{"formula": "gaseous ReO3(NEt2)", "xc": "PBE0-D3(BJ)", "permanent dipole moment [D]": 5.53, "ε_HOMO [eV]": -7.70, "calculated HOMO–LUMO gap [eV]": 5.23, "ZPE [kJ mol⁻¹]": 392.0, "S°(298 K) [J/(mol K)]": 451, "strongest IR band position (harmonic) [cm^-1]": 1005}
{"formula": "gaseous W(C7H7O2)(allyl)(CO)2 (C7H7O2 has SMILES COC([O-])=C1C=CC=C1)", "case": "from the crystal with space group C2/c, 4 formula units per primitive cell, hypothetical packing copied from the Mo analogue", "xc": "rev-vdW-DF2", "permanent dipole moment [D]": 4.06, "mean W-C bond length [Å]": 2.261}
{"formula": "gaseous Hf(CH3CH2NCH3)3(OSiH3)", "xc": "ωB97X-D3(BJ)", "total dipole moment [D]": 1.29}
{"formula": "gaseous HfCl2(OEt)", "case": "name: dichloro(ethoxo)hafnium", "xc": "ωB97M-V without VV10//ωB97X-D3(BJ)", "permanent dipole moment [D]": 3.35}
{"formula": "gaseous Rh(CO)3", "case": "name: tricarbonylrhodium", "xc": "ωB97M-V without VV10//ωB97X-D3(BJ)", "permanent dipole moment [D]": 0.49}
{"formula": "gaseous WOF4(OMe2)", "xc": "PBE0-D3(BJ)", "permanent dipole moment [D]": 4.75, "ε_HOMO [eV]": -9.12, "calculated HOMO–LUMO gap [eV]": 5.98, "ZPE [kJ mol⁻¹]": 250.4, "S°(298 K) [J/(mol K)]": 452, "strongest IR band position (harmonic) [cm^-1]": 673}
{"formula": "gaseous Ga(allyl)Me2", "xc": "PBE0-D3(BJ)", "permanent dipole moment [D]": 0.63, "ε_HOMO [eV]": -6.39, "calculated HOMO–LUMO gap [eV]": 5.79, "ZPE [kJ mol⁻¹]": 370.2, "S°(298 K) [J/(mol K)]": 420, "strongest IR band position (harmonic) [cm^-1]": 775}
{"formula": "free pair of neutral technetium and iodine atoms", "case": "positive sign corresponds to δ+ on I, lowest electronic state obtained", "xc": "scalar-relativistic r2SCAN", "net electric dipole at a pair distance of 2.4 Å [D]": -0.30}
{"formula": "gaseous SiCl2(NHtBu)", "case": "name: (tert-butylamido)dichlorosilicon", "xc": "ωB97M-V without VV10//ωB97X-D3(BJ)", "permanent dipole moment [D]": 3.10}
{"formula": "gaseous Nb(NtBu)Cl3", "xc": "PBE0-D3(BJ)", "permanent dipole moment [D]": 2.98, "ε_HOMO [eV]": -8.13, "calculated HOMO–LUMO gap [eV]": 5.65, "ZPE [kJ mol⁻¹]": 342.8, "S°(298 K) [J/(mol K)]": 472, "strongest IR band position (harmonic) [cm^-1]": 1312}
{"formula": "gaseous Ga(Me-amd)", "case": "name: (N,N'-dimethylacetamidinato)gallium", "xc": "ωB97M-V without VV10//ωB97X-D3(BJ)", "permanent dipole moment [D]": 2.83}
{"formula": "gaseous HfCp(OMe)3", "case": "name: (cyclopentadienyl)trimethoxohafnium", "xc": "ωB97M-V without VV10//ωB97X-D3(BJ)", "permanent dipole moment [D]": 1.48}
{"formula": "gaseous Co(CH3N(CH3)CH2CHN(CH3)CH3)Cl2", "xc": "ωB97X-D3(BJ)", "remark": "spin-contaminated", "total dipole moment [D]": 6.86}
{"formula": "gaseous Bi(iBu)3", "xc": "PBE0-D3(BJ)", "permanent dipole moment [D]": 0.28, "ε_HOMO [eV]": -6.18, "calculated HOMO–LUMO gap [eV]": 5.96, "ZPE [kJ mol⁻¹]": 955.4, "S°(298 K) [J/(mol K)]": 599, "strongest IR band position (harmonic) [cm^-1]": 3116}
{"formula": "gaseous [MgBr2]2", "xc": "PBE0-D3(BJ)", "permanent dipole moment [D]": 0.02, "ε_HOMO [eV]": -8.15, "calculated HOMO–LUMO gap [eV]": 6.26, "ZPE [kJ mol⁻¹]": 13.3, "S°(298 K) [J/(mol K)]": 442, "strongest IR band position (harmonic) [cm^-1]": 438}
{"formula": "gaseous PbH3", "xc": "PBE0-D3(BJ)", "permanent dipole moment [D]": 0.50, "ε_HOMO [eV]": -6.15, "calculated HOMO–LUMO gap [eV]": 2.78, "ZPE [kJ mol⁻¹]": 42.6, "S°(298 K) [J/(mol K)]": 249, "strongest IR band position (harmonic) [cm^-1]": 1778}
{"formula": "gaseous P(tBu)Cl2", "xc": "PBE0-D3(BJ)", "permanent dipole moment [D]": 2.56, "ε_HOMO [eV]": -7.25, "calculated HOMO–LUMO gap [eV]": 6.42, "ZPE [kJ mol⁻¹]": 329.8, "S°(298 K) [J/(mol K)]": 398, "strongest IR band position (harmonic) [cm^-1]": 516}
{"formula": "gaseous C11H23PSi (SMILES C[Si](C)(C)P1C2CCCC1CCC2)", "case": "from the crystal with space group P21/c, 4 formula units per primitive cell", "xc": "rev-vdW-DF2", "permanent dipole moment [D]": 1.29, "mean Si-P bond length [Å]": 2.278, "mean Si-C bond length [Å]": 1.889}
{"formula": "gaseous Ta(NtBu)(NH2)2", "case": "name: diamido(tert-butylimido)tantalum", "xc": "ωB97M-V without VV10//ωB97X-D3(BJ)", "permanent dipole moment [D]": 2.12}
{"formula": "gaseous C18H40Cl2N2Si4", "case": "from the crystal with space group P21/c, 2 formula units per primitive cell", "xc": "rev-vdW-DF2", "permanent dipole moment [D]": 0.26, "mean Si-Cl bond length [Å]": 2.099, "mean Si-C bond length [Å]": 1.882, "mean Si-N bond length [Å]": 1.741, "mean Si-Si bond length [Å]": 2.509}
{"formula": "gaseous C2F3", "case": "name: trifluorovinyl radical", "xc": "ωB97M-V without VV10//ωB97X-D3(BJ)", "permanent dipole moment [D]": 0.40}
{"formula": "gaseous TaCl2(OEt)", "case": "name: dichloro(ethoxo)tantalum", "xc": "ωB97M-V without VV10//ωB97X-D3(BJ)", "remark": "spin-contaminated", "permanent dipole moment [D]": 3.70}
{"formula": "an isolated pair of neutral Rb and Tl atoms", "case": "lowest electronic state found, positive if the Tl end is positive", "xc": "scalar-relativistic r2SCAN", "net electric dipole at a pair distance of 0.35 Å [D]": -2.53, "net electric dipole at a pair distance of 0.4 Å [D]": -3.55, "net electric dipole at a pair distance of 0.45 Å [D]": -0.04, "net electric dipole at a pair distance of 0.5 Å [D]": 0.81, "net electric dipole at a pair distance of 0.6 Å [D]": -2.24, "net electric dipole at a pair distance of 0.7 Å [D]": -5.92}
{"formula": "gaseous BMeBr2", "case": "name: dibromo(methyl)borane", "xc": "ωB97M-V without VV10//ωB97X-D3(BJ)", "permanent dipole moment [D]": 1.37}